tetragonal CsCuC2 (P4/mmm, #123)
functional: PBEsol
remark: doubtful
mh* (harmonic average over directions): 0.778 mₑ

C13H12Cl2N2OZn (P-1), at 2 GPa
functional: r²SCAN+D3(BJ)
remark: doubtful
mh* (harmonic average over directions): 4.206 mₑ

monoclinic SiSSe (P21/c, #14)
functional: rev-vdW-DF2
remark: doubtful
mh* (harmonic average over directions): 1.919 mₑ

triclinic C12H10CuN12 (P-1, #2), under biaxial strain of +1.5% in the (001) plane, other dimensions fixed
functional: HSE06+D3(BJ)
mh* (harmonic average over directions): 4.060 mₑ
largest single-site spin moment (m_max): 0.749 μ_B

Mg3N2 (P-3m1), +3% biaxial strain in the (11-20) plane
functional: BLYP
mh* (harmonic average over directions): 0.389 mₑ
strain energy per atom: 11.85 meV per atom
mean in-plane normal stress in the tension-positive convention: 5.097 GPa

cubic Sn3P4 (P-43m, #215), +1.6% biaxial strain parallel to (111)
functional: r²SCAN
mh* (harmonic average over directions): 0.346 mₑ
median ħω of optical transitions: 3.775 eV
strain energy per atom: 4.409 meV per atom
mean in-plane normal stress in the tension-positive convention: 1.727 GPa

rhombohedral indium trifluoride (R-3c, #167), -3% biaxial strain parallel to (0001)
functional: LDA
remark: doubtful
mh* (harmonic average over directions): 4.576 mₑ

orthorhombic Sn3GeO8 (Pmmm, #47)
functional: r²SCAN
mh* (harmonic average over directions): 1.574 mₑ

orthorhombic caesium cyanide (Pmmn, #59)
functional: HSE06
remark: doubtful
mh* (harmonic average over directions): 2.332 mₑ

B4P3As (R3m)
functional: PBEsol
mh* (harmonic average over directions): 0.274 mₑ
Hill-averaged shear modulus GH: 153.2 GPa
modulus of elasticity (Hill average): 349.2 GPa
C11: 379.7 GPa
C12: 61.60 GPa

C6Cl4O6Ru2 (C2/m), at 2 GPa
functional: HSE06
remark: doubtful
mh* (harmonic average over directions): 3.846 mₑ

cubic Li4HF3 (Pm-3m, #221), +1.5% uniaxial deformation along [111]
functional: r²SCAN
remark: doubtful: the differences between the cells may be largely numerical noise or rounding
mh* (harmonic average over directions): 2.078 mₑ

C8H4I2O2 (C2/c)
functional: rev-vdW-DF2
remark: doubtful
mh* (harmonic average over directions): 4.660 mₑ

orthorhombic GeSc2S4 (Cccm, #66)
functional: r²SCAN
mh* (harmonic average over directions): 0.423 mₑ
energy relative to the I-4m2 ordering: 11.92 meV per atom

LuAl2GaN4 (Cmmm)
functional: revTPSS
mh* (harmonic average over directions): 0.565 mₑ

orthorhombic Ca2ZnO3 (Immm, #71)
functional: PBEsol
remark: doubtful
mh* (harmonic average over directions): 1.117 mₑ

hexagonal NaPuCO5 (P63/mmc, #194)
functional: PBEsol
remark: doubtful
mh* (harmonic average over directions): 8.944 mₑ

triclinic C15H30InN3O3S3 (P-1, #2)
functional: r²SCAN+D3(BJ)
remark: doubtful
mh* (harmonic average over directions): 4.630 mₑ

trigonal Sn4TeS7 (P3m1, #156), under biaxial strain of +3% in the (0001) plane, other dimensions fixed
functional: HSE06+D3(BJ)
remark: doubtful
mh* (harmonic average over directions): 0.578 mₑ

trigonal ScGaN2 (P-3m1, #164), constrained to the InGaN2 lattice
functional: LDA
mh* (harmonic average over directions): 0.583 mₑ

N3Cl (Cmc21), at 1 GPa
functional: r²SCAN+D3(BJ)
mh* (harmonic average over directions): 6.869 mₑ

triclinic C10H8Br2Cl2N2Pd (P-1, #2), pressurized to 1 GPa
functional: vdW-DF-C09
remark: doubtful
mh* (harmonic average over directions): 3.567 mₑ

monoclinic K2LiAgPbO4 (Cm, #8), constrained to the K2NaLiPbO4 lattice
functional: PBEsol
remark: doubtful: the gap is so narrow that the bands may be inverted
mh* (harmonic average over directions): 4.665 mₑ

tetragonal InAlTe2 (I4/mcm, #140)
functional: TASK
mh* (harmonic average over directions): 0.364 mₑ

orthorhombic Al2OTe2 (Imm2, #44)
functional: r²SCAN
mh* (harmonic average over directions): 1.310 mₑ
Hill-averaged shear modulus GH: 15.32 GPa
modulus of elasticity (Hill average): 36.47 GPa
Voigt-Reuss-Hill Poisson ratio ν_VRH: 0.190
longitudinal wave speed cL in a polycrystal: 3.267 km/s

quartz (silicon(IV) oxide) (P3221, #154), applied [0001]–[11-20] shear of +1.5%
functional: PBEsol
remark: doubtful
mh* (harmonic average over directions): 3.750 mₑ

monoclinic InScGe2O7 (C2, #5), constrained to the YScGe2O7 lattice
functional: PBEsol
mh* (harmonic average over directions): 1.370 mₑ
Hill-averaged shear modulus GH: 51.22 GPa
modulus of elasticity (Hill average): 135.5 GPa
Voigt-Reuss-Hill Poisson ratio ν_VRH: 0.323
longitudinal wave speed cL in a polycrystal: 6.369 km/s

Ga2Te5 (I4/m), +3% uniaxial strain along [100], other dimensions held
functional: HSE06
remark: doubtful
mh* (harmonic average over directions): 0.412 mₑ

monoclinic PtSn3S6Se2 (C2, #5)
functional: r²SCAN
mh* (harmonic average over directions): 0.984 mₑ

monoclinic YbIn2O4 (C2/m, #12), applied [0001]–[1-100] shear of +3%
functional: r²SCAN
remark: 4f levels left out
mh* (harmonic average over directions): 1.683 mₑ
strain energy per atom: 1.377 meV per atom
shear component of the stress tensor: 1.005 GPa

alpha-cadmium diphosphide, -1% biaxial strain parallel to (100)
functional: GLLB-SC
mh* (harmonic average over directions): 0.570 mₑ

trigonal strontium metatantalate (P-31m, #162), under biaxial strain of +2.4% in the (10-10) plane, other dimensions fixed
functional: HSE06
remark: doubtful
mh* (harmonic average over directions): 4.570 mₑ